DFT results

near-interface C_Si–H complex in the SiO2/4H-SiC(11-20) system, 0.9 Å into the 4H-SiC from interface 1 | TASK (remark: one site in one model; shallow levels aren't counted) | stable charge state in the p-type limit (EF at the top of the 4H-SiC valence band): 1 e | stable defect charge in the n-type limit (EF = E_CBM) of 4H-SiC: -1 e